First-principles data

Within PBEsol, the neutral indium vacancy in Sc5In2N7 (space group C2/m) (28-atom cell) is found to have an average outward breathing displacement of the defect's nearest neighbours of 0.102 Å and a maximum atomic displacement in the host lattice of 0.121 Å. A neutral aluminum-on-cobalt antisite in cobalt(II) aluminate spinel (56-atom cell) was studied in r2SCAN, where its average outward breathing displacement of the defect's nearest neighbours equals -0.151 Å and its maximum atomic displacement in the host lattice equals 0.151 Å. Within PBE, the neutral oxygen vacancy (site 1 of 4) in ordered Hf0.5Zr0.5O2 (space group Pc) (24-atom cell) is found to have an average outward breathing displacement of the defect's nearest neighbours of 0.002 Å and a maximum atomic displacement in the host lattice of 0.064 Å. Within r2SCAN, a neutral Al vacancy (next to 1 Ir, 3 Mo and 6 Ru) in MoRu2Ir2Al4 (space group P3m1) (36-atom cell) is found to have an average outward breathing displacement of the defect's nearest neighbours of -0.246 Å and a maximum atomic displacement in the host lattice of 1.150 Å.